{"compound": "TiMg3SrN4", "space_group": "Cm, no. 8", "method": "r2SCAN", "second-order elastic constant C11 [GPa]": 193, "second-order elastic constant C12 [GPa]": 79.6, "second-order elastic constant C13 [GPa]": 78.8, "second-order elastic constant C22 [GPa]": 221, "second-order elastic constant C23 [GPa]": 61.3, "second-order elastic constant C33 [GPa]": 179}
{"compound": "Al2GaP3", "space_group": "Cc, no. 9", "method": "r2SCAN", "second-order elastic constant C46 [GPa]": -15.0}
{"compound": "Cs3SbO3", "space_group": "P213, no. 198", "method": "r²SCAN+rVV10 and r²SCAN", "second-order elastic constant C11 [GPa]": 28.3, "second-order elastic constant C12 [GPa]": 19.8, "second-order elastic constant C44 [GPa]": 12.5}
{"compound": "NaLaCoWO6", "space_group": "P21", "method": "r²SCAN+U and HSE06", "second-order elastic constant C46 [GPa]": -0.9}